First-principles data

RPBE predicts that Mg diffusion in bulk hcp Ru (remark: the same calculation in r2SCAN missed its lab check) has an energy of the substitutional Mg above the most stable state of Mg there of 0.00 eV and an energy of the pair of substitutional Mg and a vacancy on Ru sites above the most stable state of Mg there of 2.38 eV. DFT-r2SCAN gives grain-boundary diffusion of Mg along the Σ11 (113)[1-10] symmetric tilt boundary of fcc Cu (remark: this method missed its lab check) an energy of the substitutional Mg above the most stable state of Mg there of 0.00 eV and an energy of the pair of substitutional Mg and a vacancy on Cu sites above the most stable state of Mg there of 0.44 eV. DFT-r2SCAN predicts that Mg diffusion in bulk Al (remark: this method missed its lab check) has an energy of the substitutional Mg above the most stable state of Mg there of 0.00 eV and an energy of the pair of substitutional Mg and a vacancy on Al sites above the most stable state of Mg there of 0.72 eV.